Simulation summary

AuIn₄P₂ in C2/m, no. 12 was studied in PBEsol, where its N(E) within ~0.2 eV of EF equals 0.345 states/eV per atom.
Within r2SCAN+SOC, Sc2RhCu in Fm-3m is found to have a N(E) within ~0.2 eV of EF of 0.617 states/eV per atom and a mean carrier speed at the Fermi energy of 5.563 10⁵ m/s.
Au₂CoSc₃ in P4/mmm, no. 123 was studied in PBEsol, where its N(E) within ~0.2 eV of EF equals 0.730 states/eV per atom, its degree of spin polarisation around EF equals 6.32 %, its largest single-site spin moment (m_max) equals 0.674 μB, its magnetocrystalline anisotropy energy per unit volume (positive values favor an easy axis) equals 0.010 MJ/m³ and its orbital moment of the most magnetic element equals 0.044 μB.
Ca2Ir4ZnSi3 in P-4m2 was studied in r²SCAN, where its N(E) within ~0.2 eV of EF equals 0.299 states/eV per atom, its Voigt–Reuss–Hill shear modulus equals 58.62 GPa, its Young's modulus (Voigt–Reuss–Hill average) equals 157.0 GPa, its elastic modulus C11 equals 244.6 GPa, its elastic modulus C12 equals 110.0 GPa and its elastic modulus C13 equals 129.8 GPa.
Ta6PdPt in Pm-3 was studied in TPSS, where its N(E) within ~0.2 eV of EF equals 1.069 states/eV per atom.
Within MS0, AsO₆ScTi₂ in R3, no. 146 is found to have a N(E) within ~0.2 eV of EF of 0.310 states/eV per atom, a degree of spin polarisation around EF of 99.90 % and a largest single-site spin moment (m_max) of 1.117 μB.
Co₂Cu₃Ni₂ in Imm2, no. 44 was studied in r²SCAN, where its N(E) within ~0.2 eV of EF equals 0.757 states/eV per atom, its degree of spin polarisation around EF equals -60.27 % and its largest single-site spin moment (m_max) equals 1.925 μB.
CoFe₄Tl₅ in P4/mmm, no. 123 was studied in LDA, where its N(E) within ~0.2 eV of EF equals 1.158 states/eV per atom, its degree of spin polarisation around EF equals -51.49 % and its largest single-site spin moment (m_max) equals 2.239 μB.
Within LDA, CrF₆Pb in Fm-3m, no. 225 is found to have a N(E) within ~0.2 eV of EF of 1.005 states/eV per atom, a degree of spin polarisation around EF of 100 % and a largest single-site spin moment (m_max) of 1.849 μB.
ordered Mo₁.₅W₁.₅Si in R32, no. 155 was studied in PBEsol+SOC, where its N(E) within ~0.2 eV of EF equals 0.468 states/eV per atom.
La3Cu2Sn4 in C2/m (+1% biaxial strain in the (100) plane) was studied in r2SCAN+SOC, where its N(E) within ~0.2 eV of EF equals 0.424 states/eV per atom.
Within r²SCAN, Co₄Si₃Zn in R3, no. 146 (ε_biax = -2.4% in the (0001) plane, all other strains zero) is found to have a N(E) within ~0.2 eV of EF of 0.227 states/eV per atom, a degree of spin polarisation around EF of -16.27 %, a largest single-site spin moment (m_max) of 0.653 μB and an average of the two in-plane principal stresses (tension taken as positive) of -14.19 GPa.
HgSeSnTe in P3m1, no. 156 was studied in rVV10, where its N(E) within ~0.2 eV of EF equals 0.253 states/eV per atom.
Mo₂Nb₄Ta₃ in P-3m1, no. 164 (at the lattice parameters of Nb₄W₃Mo₂) was studied in r²SCAN (remark: doubtful), where its N(E) within ~0.2 eV of EF equals 0.946 states/eV per atom.
Within LDA, MnNi₄P₃Y₂ in P-4m2, no. 115 is found to have a N(E) within ~0.2 eV of EF of 0.617 states/eV per atom, a degree of spin polarisation around EF of 4.48 % and a largest single-site spin moment (m_max) of 2.708 μB.
Within MS-B86bl, Al₂Fe₄Pd in R-3m, no. 166 (pressurized to 2 GPa) is found to have a N(E) within ~0.2 eV of EF of 0.432 states/eV per atom, a degree of spin polarisation around EF of 0.64 % and a largest single-site spin moment (m_max) of 2.345 μB.
Tl2Se in P-3m1 was studied in r²SCAN, where its N(E) within ~0.2 eV of EF equals 0.036 states/eV per atom, its Voigt–Reuss–Hill shear modulus equals 8.47 GPa, its Young's modulus (Voigt–Reuss–Hill average) equals 21.88 GPa, its elastic modulus C11 equals 37.49 GPa, its elastic modulus C12 equals 12.52 GPa and its elastic modulus C13 equals 14.70 GPa.
Co₃Cu₂Ni in P4mm, no. 99 was studied in r²SCAN, where its N(E) within ~0.2 eV of EF equals 0.649 states/eV per atom, its degree of spin polarisation around EF equals -57.84 % and its largest single-site spin moment (m_max) equals 1.930 μB.
Within PBEsol, Cu3Au-type InPt₃ (uniaxial [110] strain of -0.8%) is found to have a N(E) within ~0.2 eV of EF of 0.743 states/eV per atom, a mean carrier speed at the Fermi energy of 3.984 10⁵ m/s, an E_strain of 0.726 meV per atom and a stress along the uniaxial loading direction (positive for tension) of -1.873 GPa.
Within PBEsol, CoNi₄Pt₅ in P4/mmm, no. 123 (applied [110]–[001] shear of +5.4%) is found to have a N(E) within ~0.2 eV of EF of 1.462 states/eV per atom, a degree of spin polarisation around EF of -40.92 %, a largest single-site spin moment (m_max) of 1.862 μB, an E_strain of 16.28 meV per atom and a shear stress of 7.415 GPa.
Within HSE06, Au₄Sn in I4/m, no. 87 is found to have a N(E) within ~0.2 eV of EF of 0.255 states/eV per atom.
Hg₂S₃Zn in P-3m1, no. 164 was studied in MGGAC, where its N(E) within ~0.2 eV of EF equals 0.251 states/eV per atom.
Within r2SCAN+D3(BJ), Al₂Nb₅W in P-4m2, no. 115 (at the lattice parameters of WMo₅Al₂) is found to have a N(E) within ~0.2 eV of EF of 1.117 states/eV per atom.
Ru₃V₅ in P4/mmm, no. 123 (+0.75% equibiaxial strain in (001)) was studied in rVV10, where its N(E) within ~0.2 eV of EF equals 1.168 states/eV per atom, its E_strain equals 1.855 meV per atom and its average of the two in-plane principal stresses (tension taken as positive) equals 2.893 GPa.
Within mBEEF, CoRu₃Si₅W in P4mm, no. 99 (-1.2% equibiaxial strain in (001)) is found to have a N(E) within ~0.2 eV of EF of 0.449 states/eV per atom.
CsCl-type plutonium monotelluride was studied in LDA (VWN), where its N(E) within ~0.2 eV of EF equals 2.732 states/eV per atom, its mean carrier speed at the Fermi energy equals 0.921 10⁵ m/s, its degree of spin polarisation around EF equals 92.65 % and its largest single-site spin moment (m_max) equals 5.266 μB.
Within HSE06, Co₂HgRhSc₄ in R-3m, no. 166 (-2.4% equibiaxial strain in (0001)) is found to have a N(E) within ~0.2 eV of EF of 0.402 states/eV per atom, a degree of spin polarisation around EF of -0.91 % and a largest single-site spin moment (m_max) of 1.777 μB.
Within MS0, NNbSn₃ in Pm-3m, no. 221 is found to have a N(E) within ~0.2 eV of EF of 0.562 states/eV per atom.
AgAuNiSn in P3m1, no. 156 was studied in PBEsol, where its N(E) within ~0.2 eV of EF equals 0.403 states/eV per atom and its mean carrier speed at the Fermi energy equals 5.847 10⁵ m/s.
Cd4HgO5 in C2/m (+1.2% biaxial strain in the (001) plane) was studied in PBEsol (remark: doubtful: the average over energy may be far from the value at the Fermi level itself, and can even change the other way), where its N(E) within ~0.2 eV of EF equals 0.264 states/eV per atom.
AgNi₄Ti in F-43m, no. 216 (pressurized to 10 GPa) was studied in r²SCAN, where its N(E) within ~0.2 eV of EF equals 0.598 states/eV per atom.
Within BEEF-vdW, Ba₂HfO₆Ta in P4/mmm, no. 123 (-2% equibiaxial strain in (110)) is found to have a N(E) within ~0.2 eV of EF of 0.248 states/eV per atom, an E_strain of 13.51 meV per atom and an average of the two in-plane principal stresses (tension taken as positive) of -7.614 GPa.